First-principles data

| Crystal | Space group | Functional | Remark | Result |
|---|---|---|---|---|
| orthorhombic SrLa3Ga2 | Pmc2_1, orthorhombic | r²SCAN | - | magnetization 0.059 T; spin polarization P at the Fermi energy 81 % |
| orthorhombic LiCu2F5 | Cmcm, orthorhombic | r2SCAN+U | - | Cu 3d PDOS per atom integrated over occupied states 9.1; occupied Cu 3d band center relative to the valence band maximum -2.74 eV; F 2p PDOS per atom integrated over occupied states 5.7; occupied F 2p band center relative to the valence band maximum -2.90 eV |
| Ca4Bi2N | I4/mmm | r2SCAN+rVV10 | - | N(EF) 0.41 per eV per atom |
| cubic ZnBe3Te4 | P-43m, cubic | GW (G₀W₀@r2SCAN) | - | calculated Eg^dir 3.16 eV; quasiparticle renormalization factor Z at the VBM 0.80; Z_CBM 0.81; calculated band gap with SOC 2.88 eV; calculated min. direct gap (incl. SOC) 2.88 eV |
| Y2Ru2Si2C | C2/m | r²SCAN | - | mean Bader charge on yttrium atoms 1.73 e; mean Bader charge on ruthenium atoms -0.82 e; mean Bader charge on silicon atoms -0.29 e; mean Bader charge on carbon atoms -1.24 e |
| orthorhombic AgZn5Al6 | Cmmm, orthorhombic | r²SCAN | - | real part of the dielectric function at 633 nm -21; imaginary part of the dielectric constant at a wavelength of 633 nm 20 |
| rhombohedral Ti6Zn7 | R-3m, rhombohedral | r²SCAN | - | mean Bader charge on titanium atoms 0.82 e; mean Bader charge on zinc atoms -0.70 e |
| KTP-type thallium titanyl phosphate | - | HSE06 | - | calculated Eg^dir 3.94 eV; calculated band gap with SOC 3.93 eV; calculated min. direct gap (incl. SOC) 3.93 eV |
| tetragonal CaLa3Ga4 | P4/mmm, tetragonal | r²SCAN | - | bandwidth of hyperbolic dispersion 0.00 eV; absorptive part ε2 of the interband dielectric function averaged from 800 to 2500 nm 30 |
| trigonal NaCaSmBr6 | P-31c, trigonal | r2SCAN+rVV10 | 4f levels left out | calculated Eg^dir 4.52 eV |
| orthorhombic Y2W2O9 | Pbcn, orthorhombic | r2SCAN shifted to the HSE06 gap | - | energy at which direct absorption first reaches 1 per micrometre 4.43 eV; calculated blueshift of the absorption onset from the bandgap 0.67 eV; energy at which direct absorption first reaches 10 per micrometre 4.96 eV; direct contribution to the absorption coefficient at 589 nm 0.00 per μm; limiting efficiency of a 0.5-micrometre-thick solar cell based on the direct absorption spectrum 0.0 % |
| tetragonal LaAu2AlSn | P4/nmm, tetragonal | r²SCAN | - | worst-axis ρ0λ 21.9 ×10⁻¹⁶ Ω m² |